non-crystalline In-Zn oxide of metal composition In:Zn = 1:3, O atom (bonded to 4 Zn; 3.81 Å from the defect) at an O vacancy holding two H (charge 0; as two H on metals; the missing O was bonded to 1 In and 3 Zn; nearest metals In at 2.0 Å, Zn at 2.1 Å, Zn at 2.1 Å, Zn at 2.3 Å and In at 3.3 Å) by DFT-r2SCAN (remark: not checked against measurements; a learned potential made the glass; with the core hole its sign may differ) → initial-state O 1s core-level binding energy shift relative to the O average in the defect-free film 0.05 eV, initial-state O 1s core-level shift (CLS) from the same atom's binding energy in the pristine structure 0.03 eV
non-crystalline Ga-Zn oxide of metal composition Ga:Zn = 1:2, O atom (bonded to 1 Ga and 2 Zn; 2.67 Å from the defect) at an O vacancy (charge +2; the missing O was bonded to 1 Ga and 2 Zn; nearest metals Zn at 2.3 Å, Zn at 2.6 Å, Ga at 2.9 Å, Zn at 3.1 Å and Zn at 3.1 Å) by DFT-r2SCAN (remark: not checked against measurements; a learned potential made the glass; without the cell's charged background, about 0.2 eV higher per unit of positive charge; with the core hole its sign may differ) → initial-state O 1s core-level binding energy shift relative to the O average in the defect-free film -0.48 eV, initial-state O 1s core-level shift (CLS) from the same atom's binding energy in the pristine structure 0.19 eV
non-crystalline In-Ga oxide of metal composition In:Ga = 1:1, O atom (bonded to 2 In and 1 Ga; 2.74 Å from the defect) at an O vacancy with one H 4.3 Å away (charge -1; as H on metal; the missing O was bonded to 1 In and 2 Ga; the metals nearest to the vacant site are Ga at 1.6 Å, Ga at 1.7 Å, In at 1.8 Å, Ga at 2.7 Å and Ga at 4.2 Å) by DFT-r2SCAN (remark: not checked against measurements; a learned potential made the glass; metals trap two of the electrons, and in HSE06 such forms are almost never as stable as charge +1; without the cell's charged background, about 0.2 eV higher per unit of positive charge; with the core hole its sign may differ) → initial-state O 1s core-level binding energy shift relative to the O average in the defect-free film -0.06 eV, initial-state O 1s core-level shift (CLS) from the same atom's binding energy in the pristine structure 0.09 eV
a-InGaZnO (In:Ga:Zn = 2:3:1), O atom (neighbours Ga at 1.98 Å (which has 4 O), In at 2.16 Å (6 O), In at 2.33 Å (5 O), In at 2.56 Å (6 O); 2.78 Å from the defect) at interstitial H (charge -1; as H on metal; nearest metals Ga at 1.7 Å, In at 2.2 Å, Ga at 2.8 Å, Zn at 2.9 Å and In at 3.0 Å) by DFT-r2SCAN (remark: not checked against measurements; a learned potential made the glass; usually not the lowest form at this charge; includes a lasting rearrangement of the glass; without the cell's charged background, about 0.2 eV higher per unit of positive charge; with the core hole its sign may differ) → initial-state O 1s core-level binding energy shift relative to the O average in the defect-free film 0.21 eV, initial-state O 1s core-level shift (CLS) from the same atom's binding energy in the pristine structure 0.90 eV
amorphous Ga2O3, O atom (bonded to 3 Ga; 3.99 Å from the defect) at an O vacancy (charge +2; the missing O was bonded to 3 Ga; nearest metals Ga at 1.9 Å, Ga at 2.1 Å, Ga at 2.4 Å, Ga at 3.5 Å and Ga at 3.5 Å) by DFT-r2SCAN (remark: not checked against measurements; a learned potential made the glass; without the cell's charged background, about 0.2 eV higher per unit of positive charge; with the core hole its sign may differ) → initial-state O 1s core-level binding energy shift relative to the O average in the defect-free film -0.29 eV, initial-state O 1s core-level shift (CLS) from the same atom's binding energy in the pristine structure 0.05 eV
a-InGaZnO (In:Ga:Zn = 5:1:6), O atom (bonded to 2 In and 2 Zn; 3.65 Å from the defect) at interstitial H (charge -1; as H on metal; nearest metals Zn at 1.7 Å, Zn at 1.9 Å, In at 2.3 Å, Zn at 2.5 Å and Zn at 3.1 Å) by DFT-r2SCAN (remark: not checked against measurements; a learned potential made the glass; usually not the lowest form at this charge; includes a lasting rearrangement of the glass; without the cell's charged background, about 0.2 eV higher per unit of positive charge; with the core hole its sign may differ) → initial-state O 1s core-level binding energy shift relative to the O average in the defect-free film 0.09 eV, initial-state O 1s core-level shift (CLS) from the same atom's binding energy in the pristine structure 0.17 eV
a-InGaZnO (In:Ga:Zn = 3:1:1), O atom (of a hydroxyl; neighbours Zn at 1.96 Å (which has 4 O), Zn at 2.06 Å (4 O), In at 2.22 Å (6 O); H at 0.984 Å; 0.98 Å from the defect) at interstitial H (charge +1; as a hydroxyl; nearest metals Zn at 2.4 Å, Zn at 2.4 Å, In at 2.7 Å, In at 2.9 Å and Ga at 3.0 Å) by DFT-r2SCAN (remark: not checked against measurements; a learned potential made the glass; without the cell's charged background, about 0.2 eV higher per unit of positive charge; with the core hole its sign may differ) → initial-state O 1s core-level binding energy shift relative to the O average in the defect-free film 0.80 eV, initial-state O 1s core-level shift (CLS) from the same atom's binding energy in the pristine structure 0.82 eV
non-crystalline In-Zn oxide of metal composition In:Zn = 5:1, O atom (bonded to 3 In; to 4 In without the defect; 3.30 Å from the defect) at an O vacancy (charge +2; the missing O was bonded to 2 In and 1 Zn; nearest metals Zn at 2.1 Å, In at 2.5 Å, In at 2.5 Å, Zn at 2.6 Å and In at 3.4 Å) by DFT-r2SCAN (remark: not checked against measurements; a learned potential made the glass; without the cell's charged background, about 0.2 eV higher per unit of positive charge; with the core hole its sign may differ) → initial-state O 1s core-level binding energy shift relative to the O average in the defect-free film 0.19 eV, initial-state O 1s core-level shift (CLS) from the same atom's binding energy in the pristine structure 0.16 eV
amorphous In-Ga oxide (In:Ga = 2:1), O atom (bonded to 3 In; 3.21 Å from the defect) at an O vacancy holding one H (charge -1; as H on metal; the missing O was bonded to 2 In and 1 Ga; nearest metals In at 1.9 Å, In at 2.0 Å, Ga at 2.8 Å, In at 3.4 Å and In at 3.4 Å) by DFT-r2SCAN (remark: not checked against measurements; a learned potential made the glass; it may ionize in a larger cell; metals trap two of the electrons, and in HSE06 such forms are almost never as stable as charge +1; includes a lasting rearrangement of the glass; without the cell's charged background, about 0.2 eV higher per unit of positive charge; with the core hole its sign may differ) → initial-state O 1s core-level binding energy shift relative to the O average in the defect-free film -0.56 eV, initial-state O 1s core-level shift (CLS) from the same atom's binding energy in the pristine structure -0.29 eV
a-InGaZnO₄ model prepared by cooling at 270 K/ps, O atom (bonded to 1 In and 2 Ga; 3.37 Å from the defect) at interstitial H (charge +1; as a hydroxyl; nearest metals Zn at 2.3 Å, Zn at 2.6 Å, In at 2.7 Å, Ga at 2.7 Å and Zn at 2.7 Å) by DFT-r2SCAN (remark: not checked against measurements; a learned potential made the glass; without the cell's charged background, about 0.2 eV higher per unit of positive charge; with the core hole its sign may differ) → initial-state O 1s core-level binding energy shift relative to the O average in the defect-free film -0.32 eV, initial-state O 1s core-level shift (CLS) from the same atom's binding energy in the pristine structure 0.06 eV
non-crystalline In-Ga oxide of metal composition In:Ga = 1:5, O atom (neighbours Ga at 1.84 Å (which has 4 O), Ga at 1.88 Å (4 O), In at 2.15 Å (4 O); 3.6 Å from the defect) at an O vacancy holding one H (charge -1; as H on metal; the missing O was bonded to 1 In and 2 Ga; nearest metals Ga at 1.4 Å, Ga at 1.6 Å, In at 2.4 Å, Ga at 2.8 Å and Ga at 3.4 Å) by DFT-r2SCAN (remark: not checked against measurements; a learned potential made the glass; metals trap two of the electrons, and in HSE06 such forms are almost never as stable as charge +1; without the cell's charged background, about 0.2 eV higher per unit of positive charge; with the core hole its sign may differ) → initial-state O 1s core-level binding energy shift relative to the O average in the defect-free film 0.17 eV, initial-state O 1s core-level shift (CLS) from the same atom's binding energy in the pristine structure 0.45 eV
amorphous Ga-Zn oxide (Ga:Zn = 1:1), O atom (bonded to 1 Ga and 2 Zn; 3.13 Å from the defect) at interstitial H (charge -1; as H on metal; nearest metals Zn at 1.6 Å, Ga at 2.1 Å, Ga at 2.4 Å, Zn at 3.0 Å and Zn at 3.1 Å) by DFT-r2SCAN (remark: not checked against measurements; a learned potential made the glass; usually not the lowest form at this charge; without the cell's charged background, about 0.2 eV higher per unit of positive charge; with the core hole its sign may differ) → initial-state O 1s core-level binding energy shift relative to the O average in the defect-free film -0.39 eV, initial-state O 1s core-level shift (CLS) from the same atom's binding energy in the pristine structure -0.01 eV
non-crystalline In-Zn oxide of metal composition In:Zn = 2:1, O atom (bonded to 3 In and 1 Zn; to 4 In without the defect; 3.03 Å from the defect) at an O vacancy (charge +2; the missing O was bonded to 4 In; nearest metals In at 2.4 Å, In at 2.4 Å, In at 2.7 Å, In at 2.9 Å and Zn at 3.6 Å) by DFT-r2SCAN (remark: not checked against measurements; a learned potential made the glass; without the cell's charged background, about 0.2 eV higher per unit of positive charge; with the core hole its sign may differ) → initial-state O 1s core-level binding energy shift relative to the O average in the defect-free film 0.28 eV, initial-state O 1s core-level shift (CLS) from the same atom's binding energy in the pristine structure -0.14 eV
a-InGaZnO (In:Ga:Zn = 10:1:1), O atom (bonded to 3 In and 1 Zn; 3.89 Å from the defect) at an O vacancy holding one H (charge +1; as H on metal; the missing O was bonded to 4 In; nearest metals In at 2.0 Å, In at 2.5 Å, In at 2.6 Å, In at 3.4 Å and In at 4.2 Å) by DFT-r2SCAN (remark: not checked against measurements; a learned potential made the glass; without the cell's charged background, about 0.2 eV higher per unit of positive charge; with the core hole its sign may differ) → initial-state O 1s core-level binding energy shift relative to the O average in the defect-free film 0.43 eV, initial-state O 1s core-level shift (CLS) from the same atom's binding energy in the pristine structure 0.01 eV
amorphous In-Ga-Zn oxide (In:Ga:Zn = 2:1:3), O atom (bonded to 2 In and 2 Zn; 2.52 Å from the defect) at an O vacancy holding two H (charge 0; as two H on metals; the missing O was bonded to 3 In and 1 Zn; nearest metals In at 2.0 Å, Zn at 2.3 Å, In at 2.5 Å, In at 2.5 Å and Zn at 2.6 Å) by DFT-r2SCAN (remark: not checked against measurements; a learned potential made the glass; with the core hole its sign may differ) → initial-state O 1s core-level binding energy shift relative to the O average in the defect-free film 0.32 eV, initial-state O 1s core-level shift (CLS) from the same atom's binding energy in the pristine structure 0.03 eV
non-crystalline Ga-Zn oxide of metal composition Ga:Zn = 2:1, O atom (bonded to 2 Ga and 1 Zn; 2.87 Å from the defect) at an O vacancy (charge +2; the missing O was bonded to 2 Ga and 1 Zn; nearest metals Zn at 2.4 Å, Ga at 2.5 Å, Ga at 2.8 Å, Ga at 2.9 Å and Zn at 3.3 Å) by DFT-r2SCAN (remark: not checked against measurements; a learned potential made the glass; without the cell's charged background, about 0.2 eV higher per unit of positive charge; with the core hole its sign may differ) → initial-state O 1s core-level binding energy shift relative to the O average in the defect-free film -0.23 eV, initial-state O 1s core-level shift (CLS) from the same atom's binding energy in the pristine structure -0.27 eV